crystal, symmetry, functional, remark, result
MnIn2TiO6, "R3, rhombohedral", r2SCAN+U, -, elastic constant (C15) 3.3 GPa
PdCuAu4, "C2/m, monoclinic", r2SCAN, elastically unstable, elastic constant (C44) 12.6 GPa; elastic constant (C55) 38.8 GPa; elastic constant (C66) 18.6 GPa; elastic constant (C15) -5.4 GPa; elastic constant (C25) 34.4 GPa; elastic constant (C35) -1.3 GPa
C24H20Cd2Cl2N12O2, P-1, r2SCAN+rVV10, -, elastic constant (C24) 2.9 GPa; elastic constant (C25) -1.1 GPa; elastic constant (C26) 2.0 GPa; elastic constant (C34) 3.3 GPa; elastic constant (C35) -3.9 GPa; elastic constant (C36) -0.6 GPa
Rb4Fe2S5, "P-1, triclinic", r2SCAN+rVV10, -, elastic constant (C45) 1.6 GPa; elastic constant (C46) -5.1 GPa; elastic constant (C56) -0.1 GPa
C22H19NOSe, "P1, triclinic", r2SCAN+rVV10, -, elastic constant (C24) -3.2 GPa; elastic constant (C25) 0.4 GPa; elastic constant (C26) 1.4 GPa; elastic constant (C34) -0.8 GPa; elastic constant (C35) -0.4 GPa; elastic constant (C36) 0.0 GPa
Er5Mo2O12, C2, r2SCAN+U, -, elastic constant (C44) 58.3 GPa; elastic constant (C55) 86.8 GPa; elastic constant (C66) 59.0 GPa; elastic constant (C15) -4.9 GPa; elastic constant (C25) -4.5 GPa; elastic constant (C35) -2.2 GPa
MnTaO4, "C2/m, monoclinic", r2SCAN+U, -, elastic constant (C44) 50.2 GPa; elastic constant (C55) 46.7 GPa; elastic constant (C66) 48.8 GPa; elastic constant (C15) 1.1 GPa; elastic constant (C25) -12.9 GPa; elastic constant (C35) 9.5 GPa
Bi9Sb, "Cm, monoclinic", r2SCAN+rVV10, -, elastic constant (C11) 46.7 GPa; elastic constant (C12) 35.5 GPa; elastic constant (C13) 25.6 GPa; elastic constant (C22) 79.6 GPa; elastic constant (C23) 14.3 GPa; elastic constant (C33) 64.9 GPa
Mg2HgTe3, "Cc, monoclinic", r2SCAN+rVV10, -, elastic constant (C46) -5.2 GPa
ZrAgB, Cmcm, r2SCAN, -, elastic constant (C44) 90.7 GPa; elastic constant (C55) 155 GPa; elastic constant (C66) 116 GPa
CrSn3Se6, R3, r2SCAN+rVV10, -, elastic constant (C15) 5.6 GPa
La4BiSbS2, "P2/m, monoclinic", r2SCAN+rVV10, -, elastic constant (C46) 22.6 GPa
NiRhCuSb, "F-43m, cubic", r2SCAN, elastically unstable, elastic constant (C11) 168 GPa; elastic constant (C12) 190 GPa; elastic constant (C44) 76.8 GPa
Ba2Bi2S5, "C2/m, monoclinic", r2SCAN+rVV10, -, elastic constant (C11) 79.7 GPa; elastic constant (C12) 37.1 GPa; elastic constant (C13) 39.7 GPa; elastic constant (C22) 106 GPa; elastic constant (C23) 38.7 GPa; elastic constant (C33) 69.7 GPa
Ba2Ag4BiAs3, "P-4m2, tetragonal", r2SCAN+rVV10, -, elastic constant (C11) 93.3 GPa; elastic constant (C12) 47.3 GPa; elastic constant (C13) 51.4 GPa; elastic constant (C33) 95.3 GPa; elastic constant (C44) 22.9 GPa; elastic constant (C66) 25.1 GPa
IrB, "P63/mmc, hexagonal", r2SCAN, -, elastic constant (C11) 552 GPa; elastic constant (C12) 249 GPa; elastic constant (C13) 278 GPa; elastic constant (C33) 364 GPa; elastic constant (C44) 177 GPa